DFT results

With r²SCAN+U+rVV10, we obtain for CoFeBr6 in C2/m an electric field gradient V_zz at Co of -15.1 ×10²¹ V/m², a Co quadrupolar asymmetry parameter η_Q of 0.03, an absolute value of the nuclear quadrupole coupling constant of cobalt of 153 MHz, a maximum cobalt nuclear quadrupole resonance (NQR) frequency of 32.8 MHz, an electric field gradient V_zz at Fe of 0.11 ×10²¹ V/m² and a Fe quadrupolar asymmetry parameter η_Q of 0.79. With r2SCAN, we obtain for La2FeNiGe4 in Amm2 an electric field gradient V_zz at Fe of 4.74 ×10²¹ V/m², a Fe quadrupolar asymmetry parameter η_Q of 0.57, an electric field gradient V_zz at Ni of 2.10 ×10²¹ V/m², a Ni quadrupolar asymmetry parameter η_Q of 0.58, an absolute value of the nuclear quadrupole coupling constant of nickel of 8.23 MHz and a maximum nickel nuclear quadrupole resonance (NQR) frequency of 4.34 MHz. Calculations on Ti2RhCu in P4/mmm with r2SCAN yield an electric field gradient V_zz at Ti of 0.42 ×10²¹ V/m², a Ti quadrupolar asymmetry parameter η_Q of 0.00, an absolute value of the nuclear quadrupole coupling constant of titanium of 2.53 MHz, a maximum titanium nuclear quadrupole resonance (NQR) frequency of 0.542 MHz, an electric field gradient V_zz at Rh of 1.21 ×10²¹ V/m² and a Rh quadrupolar asymmetry parameter η_Q of 0.00. With r2SCAN, we obtain for HfZr5 in P6/mmm an electric field gradient V_zz at Hf of -5.56 ×10²¹ V/m², a Hf quadrupolar asymmetry parameter η_Q of 0.00, an absolute value of the nuclear quadrupole coupling constant of hafnium of 453 MHz and a maximum hafnium nuclear quadrupole resonance (NQR) frequency of 97.0 MHz. Calculations on BiCu2O4 in I41/a with r2SCAN yield an electric field gradient V_zz at Bi of 2.49 ×10²¹ V/m², a Bi quadrupolar asymmetry parameter η_Q of 0.54, an absolute value of the nuclear quadrupole coupling constant of bismuth of 25.5 MHz, a maximum bismuth nuclear quadrupole resonance (NQR) frequency of 4.14 MHz, an electric field gradient V_zz at Cu of -9.14 ×10²¹ V/m² and a Cu quadrupolar asymmetry parameter η_Q of 0.10. With r²SCAN+U, we obtain for Tutton salt Rb2Cu(SO4)2·6H2O an electric field gradient V_zz at Rb of 1.11 ×10²¹ V/m², a Rb quadrupolar asymmetry parameter η_Q of 0.63, an absolute value of the nuclear quadrupole coupling constant of rubidium of 3.57 MHz, a maximum rubidium nuclear quadrupole resonance (NQR) frequency of 1.90 MHz, an electric field gradient V_zz at Cu of -21.9 ×10²¹ V/m² and a Cu quadrupolar asymmetry parameter η_Q of 0.63. Calculations on Fr2HgF4 in I4/mmm with r2SCAN yield an electric field gradient V_zz at Fr of -4.84 ×10²¹ V/m² and a Fr quadrupolar asymmetry parameter η_Q of 0.00. Calculations on LaAu3Ga2 in C2/m with r2SCAN yield an electric field gradient V_zz at La of 5.04 ×10²¹ V/m², a La quadrupolar asymmetry parameter η_Q of 0.20, an absolute value of the nuclear quadrupole coupling constant of lanthanum of 25.1 MHz and a maximum lanthanum nuclear quadrupole resonance (NQR) frequency of 5.36 MHz. With r2SCAN, we obtain for AgZnAsS3 in Cc an electric field gradient V_zz at As of -16.4 ×10²¹ V/m², an As quadrupolar asymmetry parameter η_Q of 0.43, an absolute value of the nuclear quadrupole coupling constant of arsenic of 123 MHz and a maximum arsenic nuclear quadrupole resonance (NQR) frequency of 63.4 MHz. With r2SCAN, we obtain for SmPO4 in P6422 an electric field gradient V_zz at P of -0.67 ×10²¹ V/m², a P quadrupolar asymmetry parameter η_Q of 0.35, an electric field gradient V_zz at O of 7.44 ×10²¹ V/m², an O quadrupolar asymmetry parameter η_Q of 0.28, an absolute value of the nuclear quadrupole coupling constant of oxygen of 4.61 MHz and a maximum oxygen nuclear quadrupole resonance (NQR) frequency of 1.36 MHz. With r2SCAN, we obtain for LiCd3 in P63/mmc an electric field gradient V_zz at Li of 0.01 ×10²¹ V/m², an electric field gradient V_zz at Cd of -0.87 ×10²¹ V/m² and a Cd quadrupolar asymmetry parameter η_Q of 0.48. Calculations on Li2AgP2O7 in C2/c with r2SCAN yield an electric field gradient V_zz at P of 5.83 ×10²¹ V/m² and a P quadrupolar asymmetry parameter η_Q of 0.49. Calculations on Na2LiCrF6 in P21/c with r²SCAN+U yield an electric field gradient V_zz at Na of -0.58 ×10²¹ V/m², a Na quadrupolar asymmetry parameter η_Q of 0.31, an absolute value of the nuclear quadrupole coupling constant of sodium of 1.45 MHz, a maximum sodium nuclear quadrupole resonance (NQR) frequency of 0.737 MHz, an electric field gradient V_zz at Li of 0.016 ×10²¹ V/m² and a Li quadrupolar asymmetry parameter η_Q of 0.84. With r²SCAN+U, we obtain for strontium iron rhenium oxide in C2/m an electric field gradient V_zz at Re of -2.83 ×10²¹ V/m², a Re quadrupolar asymmetry parameter η_Q of 0.36, an absolute value of the nuclear quadrupole coupling constant of rhenium of 133 MHz and a maximum rhenium nuclear quadrupole resonance (NQR) frequency of 38.8 MHz. Calculations on HfNiRh2 in P4/mmm with r2SCAN yield an electric field gradient V_zz at Hf of -2.06 ×10²¹ V/m², a Hf quadrupolar asymmetry parameter η_Q of 0.00, an absolute value of the nuclear quadrupole coupling constant of hafnium of 168 MHz, a maximum hafnium nuclear quadrupole resonance (NQR) frequency of 36.1 MHz, an electric field gradient V_zz at Ni of 0.07 ×10²¹ V/m² and a Ni quadrupolar asymmetry parameter η_Q of 0.00. Calculations on C4H7N2O3PZn in P212121 with r²SCAN+rVV10 yield an electric field gradient V_zz at Zn of -0.84 ×10²¹ V/m², a Zn quadrupolar asymmetry parameter η_Q of 0.42, an absolute value of the nuclear quadrupole coupling constant of zinc of 2.47 MHz, a maximum zinc nuclear quadrupole resonance (NQR) frequency of 0.718 MHz, an electric field gradient V_zz at P of -0.62 ×10²¹ V/m² and a P quadrupolar asymmetry parameter η_Q of 0.53.